Task: estimate the r²SCAN+rVV10 result for trigonal Ti₂VTeSe₄ [P3, trigonal] (remark: the magnetic order is undecided).
Answer: total magnetic moment per atom 0.10 Bohr magnetons per atom

Task: estimate the DFT-r2SCAN result for orthorhombic LuAl₃O₆ [Pna2₁, orthorhombic].
Answer: total magnetic moment per atom 0.00 Bohr magnetons per atom